First-principles data

AMSET without the carriers' screening of phonons (r2SCAN's bands fitted to HSE06's, with spin-orbit coupling) predicts that Y2Se3 (Fddd) has a share of polar phonons in the pure crystal's scattering of holes at 900 K of 99 %, a ratio of the best axis's peak power factor with holes at 900 K by AMSET to the worst axis's at that doping of 1.5, a peak power factor with holes at 900 K by AMSET along the best axis of 5.2 μW/(cm K²), a conductivity with 10¹⁹ holes per cm³ at 900 K by AMSET of 8 S/cm and a mobility with 10¹⁹ holes per cm³ at 900 K by AMSET of 5 cm²/(V s). AMSET without the carriers' screening of phonons (r2SCAN's bands fitted to HSE06's, with spin-orbit coupling) gives NbI2Br2 (Immm) a share of polar phonons in the pure crystal's scattering of holes at 900 K of 91 %, a ratio of the best axis's peak power factor with holes at 900 K by AMSET to the worst axis's at that doping of 2.0, a peak power factor with holes at 900 K by AMSET along the best axis of 10.7 μW/(cm K²), a conductivity with 10¹⁹ holes per cm³ at 900 K by AMSET of 1 S/cm and a mobility with 10¹⁹ holes per cm³ at 900 K by AMSET of 1 cm²/(V s). AMSET without the carriers' screening of phonons (r2SCAN's bands fitted to HSE06's, with spin-orbit coupling) gives LaAgOSe (P4/nmm) a share of polar phonons in the pure crystal's scattering of holes at 900 K of 99 %, a ratio of the best axis's peak power factor with holes at 900 K by AMSET to the worst axis's at that doping of 8.7, a peak power factor with holes at 900 K by AMSET along the best axis of 5.8 μW/(cm K²), a conductivity with 10¹⁹ holes per cm³ at 900 K by AMSET of 5 S/cm and a mobility with 10¹⁹ holes per cm³ at 900 K by AMSET of 3 cm²/(V s). AMSET without the carriers' screening of phonons (r2SCAN's bands fitted to HSE06's, with spin-orbit coupling) predicts that germanium ditelluride (P21/c) (temperature: 900, bands: hse06, carriers: holes, doping: 19) has a share of polar phonons in the pure crystal's scattering of holes at 900 K of 75 % and a rate at which polar phonons scatter holes in the pure crystal at 900 K of 177.9 per ps.